Simulation summary

Within r²SCAN, TaV₂MoO₆ [R3] (remark: doubtful) is found to have an effective mass of electrons of 1.27 mₑ.

Within rev-vdW-DF2, CdZn3Se3Te [Cm] (remark: doubtful: the gap is so narrow that the bands may be inverted) is found to have an effective mass of electrons of 0.06 mₑ.

Li2MgGeSe4 [I-4] was studied in r²SCAN, where its effective mass of electrons equals 0.69 mₑ.

Within r²SCAN, CdPbBr₆ [R-3] is found to have an effective mass of electrons of 0.30 mₑ.

Within r²SCAN, Ba₂LaAsO₆ [Fm-3m] is found to have an effective mass of electrons of 0.56 mₑ.

KRbLi₂ZrTe₄ [P2] was studied in WC, where its effective mass of electrons equals 0.97 mₑ.

AgIn₂Ga₃S₄Se₄ [P2] was studied in GGA-PBEsol (remark: doubtful: the gap is so narrow that the bands may be inverted), where its effective mass of electrons equals 0.13 mₑ.

Within LDA+U, Sc₂ZnHfO₆ [R3] is found to have an effective mass of electrons of 1.45 mₑ.

CaMgPH [P4/nmm] was studied in mBJ, where its effective mass of electrons equals 0.47 mₑ.

Within HSE, TlPS₂Se₂ [P1] (remark: doubtful) is found to have an effective mass of electrons of 0.48 mₑ.

Within GGA-PBEsol, CdMgZn₂Te₄ [I-4] is found to have an effective mass of electrons of 0.10 mₑ.

Within DFT-LDA, Ag₄C₂S₃O₃ [Pm] is found to have an effective mass of electrons of 0.80 mₑ.

Sr₂SnS₄ [P2₁/m] was studied in GGA-PBEsol, where its effective mass of electrons equals 0.38 mₑ.

HgCd₄Se₅ [I-4] was studied in r²SCAN, where its effective mass of electrons equals 0.07 mₑ.

Within GGA-PBEsol, K₂Tl₃InCl₆ [C2] (remark: doubtful) is found to have an effective mass of electrons of 0.51 mₑ.

Within r²SCAN, LiC₂S₂ [C2/m] is found to have an effective mass of electrons of 0.78 mₑ.

RbCsSc₂Se₄ [P-6m2] was studied in PBEsol+SOC, where its effective mass of electrons equals 0.61 mₑ.

Within r2SCAN-L, Pb6CdSe7 [I4/mmm] (remark: doubtful) is found to have an effective mass of electrons of 0.21 mₑ.

Within r²SCAN, Sr₂Sn [Fm-3m] is found to have an effective mass of electrons of 0.53 mₑ.

MgCdZnS₃ [P3m1] was studied in r²SCAN, where its effective mass of electrons equals 0.21 mₑ.

Within r²SCAN, CsK₄H₅ [C2/m] is found to have an effective mass of electrons of 0.60 mₑ.

Within GGA-PBEsol, Bi₄Al₃GaO₁₂ [P-1] is found to have an effective mass of electrons of 0.51 mₑ.

Within r2SCAN+rVV10, HfPt₂Se₅Te [Cm] is found to have an effective mass of electrons of 0.79 mₑ.

Ba₄PI₂Br₃ [Cm] was studied in r²SCAN, where its effective mass of electrons equals 0.56 mₑ.

Within PBEsol+SOC, SrCa₂N₂ [P-3m1] is found to have an effective mass of electrons of 0.25 mₑ.

MgZn2Se3 [P63mc] was studied in HSE, where its effective mass of electrons equals 0.15 mₑ.

ZnHfO₃ [R3c] was studied in DFT-LDA, where its effective mass of electrons equals 0.40 mₑ.

Cd₂HgS₂Te [Imm2] was studied in r²SCAN, where its effective mass of electrons equals 0.08 mₑ.

Within GGA-PBEsol, SrSi₄O₉ [P-6c2] is found to have an effective mass of electrons of 0.49 mₑ.

B₆P₂AsSb₃ [P3m1] was studied in r²SCAN (remark: doubtful: the gap is so narrow that the bands may be inverted), where its effective mass of electrons equals 0.38 mₑ.

InBiS₃ [Pnma] was studied in GGA-PBEsol, where its effective mass of electrons equals 0.35 mₑ.

HfZrSn₂O₈ [C2] was studied in AK13, where its effective mass of electrons equals 0.73 mₑ.